orthorhombic Sr2Pd2Al in Fdd2, no. 43, (100) surface, film thickness 5.1 Å by r2SCAN -> vacuum work function 2.78 eV